Computed values

Ti3Ru2Al3 (Pmm2, #25), +1.6% uniaxial strain along [100]
functional: PET-OMat-S (machine-learned potential)
cell volume per atom: 15.1 Å3/atom